Simulation summary

[DFT (r2SCAN)] Ru3Hf3As2P (#189): net magnetic moment μ = 0.00 μB/atom
[DFT (r2SCAN)] Sn3Sb2Te2 (#166): net magnetic moment μ = 0.00 μB/atom
[DFT (r2SCAN)] TaNiAl (F-43m): net magnetic moment μ = 0.00 μB/atom
[r²SCAN+rVV10] CsI2Cl5 (#2): net magnetic moment μ = 0.00 μB/atom